First-principles data

formula; case; method; remark; result
reaction TiCpCl2* → TiCl2* + (Cp)* on Si-terminated C54-TiSi2(111); -; r2SCAN+rVV10//rev-vdW-DF2; "this method puts whole depositions too far uphill; the surface itself rearranges"; Δ_rE for separately adsorbed species 0.56 eV
the reaction CH3C(O)CHCCHCH* → CH3C(O)CHCCHC* + H* on Ir(111); -; rev-vdW-DF2; not checked against measurements; Δ_rE for separately adsorbed species 0.04 eV
the reaction CCCC* → CCC* + C* on Al-terminated Al3Ti(110); -; optB88-vdW//rev-vdW-DF2; not checked against measurements; Δ_rE for separately adsorbed species -0.69 eV
O-transfer step from adsorbed PF2O to the Rh(111) surface, PF2O* → PF2* + O*; -; r2SCAN+rVV10//rev-vdW-DF2; "not checked against measurements; the slab's lower magnetic state isn't used"; Δ_rE for separately adsorbed species 0.28 eV
amorphous HfO2 film surface with an areal OH density of 6.7/nm²; reaction SiH4 → SiH3* + H*, 1.19 nm² of surface per supercell; HSE06-D3(BJ)//r2SCAN+rVV10; "not checked against measurements; one patch of a glass that a learned potential made; other bonds change too"; reaction energy with the products still adsorbed, referenced to the separated reactants 0.25 eV
the reaction cyclo[C(C(C)2)CCC(CH3)(O)CHCH]* → cyclo[C(CC)CCC(CH3)(O)CHCH]* + C* on Ru(10-11); -; r2SCAN+rVV10//rev-vdW-DF2; not checked against measurements; Δ_rE for separately adsorbed species -0.84 eV
the reaction CH3C(C)CH3* + O* → CH3C(C)CH2* + OH* on W(110); -; rev-vdW-DF2; not checked against measurements; Δ_rE for separately adsorbed species 0.59 eV
cleavage of hydrogen from surface-bound PH3, with PH2 and H both staying adsorbed, on θ-CuAl2(001) terminated by aluminum; -; optB88-vdW//rev-vdW-DF2; not checked against measurements; Δ_rE for separately adsorbed species -0.52 eV